Relaxed structures from a DFT study of these cases:
- solid V(C11H16N)2 (C11H16N has SMILES CN1CCC(c2ccc[cH-]2)CC1); molecular crystal
- gaseous V(C11H16N)2 (C11H16N has SMILES CN1CCC(c2ccc[cH-]2)CC1)

They can include metastable forms, forms that only their symmetry keeps from distorting, and reference structures, such as a clean host or a free molecule. Many lattices were held, and may come from another functional.

The crystal (V(C11H16N)2, net moment 6 μB), relaxed in rev-vdW-DF2 with the lattice free:
{"group": "P-1", "cell": {"a": 7.192, "b": 10.272, "c": 13.652, "alpha": 102.14, "beta": 98.79, "gamma": 99.87}, "sites": [["C", "2i", 0.0046, 0.2789, 0.1605], ["C", "2i", 0.0125, 0.3181, 0.4904], ["C", "2i", 0.0197, 0.6113, 0.8857], ["C", "2i", 0.0287, 0.941, 0.2874], ["C", "2i", 0.0341, 0.8504, 0.183], ["C", "2i", 0.1531, 0.491, 0.1491], ["C", "2i", 0.1588, 0.1899, 0.888], ["C", "2i", 0.1734, 0.4591, 0.6559], ["C", "2i", 0.1928, 0.313, 0.2231], ["C", "2i", 0.1946, 0.9228, 0.1392], ["C", "2i", 0.2263, 0.9734, 0.3574], ["C", "2i", 0.2486, 0.1101, 0.9474], ["C", "2i", 0.2849, 0.4453, 0.217], ["C", "2i", 0.2923, 0.316, 0.904], ["C", "2i", 0.3459, 0.3244, 0.5501], ["C", "2i", 0.3616, 0.5513, 0.7187], ["C", "2i", 0.3867, 0.9597, 0.2139], ["C", "2i", 0.4366, 0.186, 0.9985], ["C", "2i", 0.4373, 0.9228, 0.6189], ["C", "2i", 0.46, 0.5915, 0.3879], ["C", "2i", 0.4635, 0.3136, 0.9713], ["C", "2i", 0.4762, 0.5281, 0.2776], ["H", "2i", 0.0134, 0.9634, 0.723], ["H", "2i", 0.0289, 0.2822, 0.4107], ["H", "2i", 0.0353, 0.7735, 0.4804], ["H", "2i", 0.0565, 0.5159, 0.6528], ["H", "2i", 0.0734, 0.7557, 0.198], ["H", "2i", 0.0802, 0.111, 0.6768], ["H", "2i", 0.1008, 0.622, 0.5089], ["H", "2i", 0.1018, 0.8146, 0.8495], ["H", "2i", 0.1286, 0.3754, 0.6939], ["H", "2i", 0.1453, 0.6068, 0.9394], ["H", "2i", 0.1572, 0.0167, 0.1221], ["H", "2i", 0.1818, 0.5877, 0.1276], ["H", "2i", 0.1835, 0.0093, 0.9539], ["H", "2i", 0.2086, 0.8569, 0.0668], ["H", "2i", 0.2244, 0.0388, 0.4324], ["H", "2i", 0.2558, 0.2477, 0.2666], ["H", "2i", 0.2616, 0.876, 0.3717], ["H", "2i", 0.2656, 0.3993, 0.8697], ["H", "2i", 0.3058, 0.2325, 0.5809], ["H", "2i", 0.3305, 0.8648, 0.6522], ["H", "2i", 0.3421, 0.5943, 0.7967], ["H", "2i", 0.3535, 0.6573, 0.3873], ["H", "2i", 0.3562, 0.2863, 0.4695], ["H", "2i", 0.3852, 0.0155, 0.6063], ["H", "2i", 0.4004, 0.638, 0.6842], ["H", "2i", 0.4059, 0.5103, 0.4245], ["H", "2i", 0.4105, 0.6033, 0.0028], ["H", "2i", 0.4347, 0.864, 0.2234], ["H", "2i", 0.4439, 0.8601, 0.544], ["H", "2i", 0.4608, 0.8476, 0.95], ["H", "2i", 0.4816, 0.3869, 0.7583], ["H", "2i", 0.4991, 0.0168, 0.1832], ["N", "2i", 0.1938, 0.4021, 0.5514], ["N", "2i", 0.3753, 0.0429, 0.3131], ["V", "2i", 0.2207, 0.3011, 0.0577]]}

A free molecule (22 C, 32 H, 2 N and 1 V atoms, net moment 3 μB), relaxed in rev-vdW-DF2:
57
pbc="F F F"
H 4.046 4.53 5.469
H 5.152 4.226 4.102
H 3.812 5.404 3.921
H -3.94 -5.616 -3.764
H -3.731 -4.89 -5.381
H -4.892 -4.166 -4.222
H 1.452 4.455 3.865
H 1.85 3.69 5.429
H 4.429 2.992 2.239
H 3.007 4.028 1.936
H -3.903 -3 -2.186
H -3.072 -4.548 -1.861
H -3.608 -1.983 -4.466
H -2.575 -2.858 -5.631
H 1.354 1.441 4.512
H -0.038 2.518 4.256
H 2.987 1.006 2.521
H 2.644 1.78 0.956
H -1.917 -2.614 -0.753
H -0.866 -3.437 -1.93
H -0.552 -2.361 -4.288
H -1.416 -0.851 -4.662
H 0.676 2.934 1.921
H -2.476 -0.87 -2.423
H -2.615 -0.7 1.184
H -0.582 -2.392 1.773
H 2.802 -0.153 -1.155
H 1.376 2.121 -1.529
H -1.703 1.831 1.503
H 1.567 -0.911 2.454
H 1.188 -2.248 -1.686
H -1.125 1.412 -2.291
N 3.261 3.332 3.934
N -2.812 -3.847 -3.809
C 4.106 4.428 4.375
C -3.899 -4.666 -4.317
C 1.873 3.531 4.338
C 3.365 3.123 2.493
C -2.965 -3.582 -2.382
C -2.68 -2.604 -4.564
C 1.007 2.333 3.96
C 2.559 1.907 2.048
C -1.77 -2.811 -1.828
C -1.478 -1.793 -4.092
C 1.085 2.048 2.448
C -1.57 -1.491 -2.583
C -1.612 -0.416 1.499
C -0.544 -1.305 1.809
C 1.761 -0.091 -1.47
C 1.012 1.104 -1.666
C -1.132 0.917 1.665
C 0.593 -0.52 2.166
C 0.905 -1.199 -1.748
C -0.306 0.731 -2.066
C 0.236 0.863 2.079
C -0.381 -0.696 -2.119
V 0.057 -0.066 0.016

A free molecule (22 C, 32 H, 2 N and 1 V atoms, net moment 3 μB), relaxed in rev-vdW-DF2:
57
pbc="F F F"
H -2.471 2.576 4.217
H -4.005 1.691 3.997
H -2.475 0.782 4.227
H 3.216 -3.281 3.711
H 1.705 -4.119 3.264
H 1.636 -2.474 3.976
H -0.789 0.874 2.328
H -0.884 2.652 2.486
H -4.464 0.592 1.969
H -2.962 -0.375 2.02
H 2.496 -0.565 2.539
H 4.016 -1.495 2.407
H 0.356 -1.747 1.904
H 0.49 -3.447 1.369
H -1.596 2.869 0.125
H -0.065 1.966 0.216
H -3.806 1.578 -0.216
H -3.767 -0.199 -0.312
H 3.745 0.154 0.53
H 3.836 -1.518 -0.073
H 1.655 -2.75 -0.701
H 0.101 -1.895 -0.563
H -1.321 -0.186 0.082
H 1.271 0.086 0.403
H -1.335 2.209 -4.818
H -1.655 -0.478 -4.892
H 2.553 2.289 -3.89
H 2.334 -0.197 -4.938
H -1.369 2.984 -2.234
H -1.888 -1.357 -2.343
H 2.252 2.089 -1.208
H 1.895 -1.923 -2.912
N -2.745 1.723 2.319
N 2.309 -2.602 1.944
C -2.931 1.688 3.759
C 2.209 -3.141 3.29
C -1.33 1.788 1.965
C -3.403 0.594 1.668
C 3.035 -1.336 1.929
C 0.993 -2.466 1.326
C -1.141 1.92 0.457
C -3.282 0.677 0.149
C 3.215 -0.813 0.507
C 1.107 -1.989 -0.119
C -1.802 0.748 -0.276
C 1.85 -0.651 -0.19
C -1.461 1.554 -3.958
C -1.631 0.141 -3.997
C 2.381 1.371 -3.333
C 2.264 0.063 -3.884
C -1.479 1.962 -2.59
C -1.75 -0.321 -2.653
C 2.217 1.264 -1.92
C 2.032 -0.848 -2.81
C -1.658 0.802 -1.772
C 2.002 -0.11 -1.586
V 0.297 0.598 -2.898

A free molecule (22 C, 32 H, 2 N and 1 V atoms, net moment 3 μB), relaxed in rev-vdW-DF2:
57
pbc="F F F"
H 4.782 0.92 2.653
H 4.266 0.067 4.133
H 4.224 -0.782 2.553
H 2.449 -4.084 -3.552
H 1.753 -4.83 -2.087
H 2.972 -3.523 -1.93
H 2.482 0.001 0.875
H 3.193 1.628 1.074
H 1.987 -0.356 4.528
H 1.757 -1.206 2.973
H 2.25 -1.191 -2.626
H 1.809 -1.915 -4.199
H 1.264 -2.242 -0.551
H 0.194 -3.654 -0.781
H 1.009 2.543 1.8
H 0.838 1.744 0.219
H 0.236 1.303 3.93
H -0.414 -0.347 3.786
H 0.591 0.241 -3.77
H -0.534 -1.125 -3.956
H -1.531 -2.231 -1.845
H -1.111 -1.58 -0.242
H 0.006 -0.321 1.343
H 0.454 0.045 -1.304
H -3.886 3.499 1.557
H -4.808 0.955 1.635
H -2.865 3.634 -2.298
H -4.675 1.622 -2.298
H -1.191 3.416 1.652
H -2.67 -0.698 1.78
H -0.404 2.536 -2.046
H -3.337 -0.707 -2.043
N 2.707 0.699 2.878
N 1.011 -2.923 -2.556
C 4.059 0.198 3.06
C 2.101 -3.883 -2.528
C 2.418 0.95 1.469
C 1.721 -0.201 3.469
C 1.416 -1.675 -3.198
C 0.477 -2.682 -1.219
C 1.033 1.564 1.289
C 0.309 0.364 3.353
C 0.249 -0.698 -3.305
C -0.727 -1.747 -1.263
C -0.046 0.649 1.881
C -0.351 -0.411 -1.915
C -3.279 2.599 1.622
C -3.764 1.261 1.664
C -2.643 2.572 -2.218
C -3.596 1.513 -2.216
C -1.853 2.552 1.671
C -2.636 0.391 1.736
C -1.348 1.992 -2.081
C -2.886 0.283 -2.081
C -1.445 1.183 1.742
C -1.488 0.571 -1.996
V -2.53 1.514 -0.219
